formula  symmetry  functional  enthalpy of formation [eV per atom]
Cu1 Hf1 Ir1 Mg1  F-43m  r²SCAN  -0.52
Co1 Ga1 Ti1  R3m  r²SCAN  -0.42
ZnGa2Bi2  P4/mbm  r²SCAN  0.16
Rh5 W3  Cmmm  r²SCAN  -0.16
Br1 I3 Rb2 Sn1  Immm  r²SCAN+rVV10  -1.25
F6 Ni1 Rh1  Fm-3m  r²SCAN+U  -1.88
In2 Mn1 S3 Se1  P1  r²SCAN+rVV10  -0.81
Ba2SnOF6  Cc  r²SCAN  -3.51
Au1 F6 Sb1  P-1  r²SCAN  -1.96
Ba1 Ca4 Rh2  Ima2  r²SCAN  -0.23
F11 Fe6 O1  P1  r²SCAN+U  -2.44
Cs1 O25 P6 Si2 Ti3  C2/c  r²SCAN+U  -2.83
K3Ce2TiS6  C2/m  r²SCAN+rVV10  -1.92
LiLu2OsO6  P21/c  r²SCAN  -2.69
C5H3Cl2NS5  P-1  r²SCAN+rVV10  0.00
Mg3 Pd1 Rh1  Cmcm  r²SCAN  -0.54
C4H14N2O10Te2V2  P21/c  r²SCAN+U+rVV10  -0.91
C1 Ho1 N2 O2 Tb1  P3m1  r²SCAN  -2.43
B1 K3 N2  R-3c  r²SCAN  -0.56
cubic molybdenum hexafluoride  -  r²SCAN+rVV10  -2.66
Ag1 Li1 Se2 Tl2  Ibam  r²SCAN+rVV10  -0.60
Ga1 La1 Si1  P3m1  r²SCAN  -0.80
Ce2 Pa1 Rb3 Te6  C2/m  r²SCAN+rVV10  -1.48
SrMnO(BO3)  Pnma  r²SCAN+U  -2.75